First-principles data

| formula | system | method | calculated bandgap energy [eV] | measured |
|---|---|---|---|---|
| β-silicon nitride | (0001) in-plane biaxial strain of -2.4% | r²SCAN | 4.54 | unstrained Si3N4 (amorphous): band gap 5.0 eV (298 K) |